A 2D form of AlOCl (on the lattice of VOCl) was studied in HSEsol, where its ionization potential equals 9.15 eV.
Within r²SCAN, a 2D form of Hf3TiS8 (+1.5% biaxial strain in its plane) is found to have an ionization potential of 6.70 eV.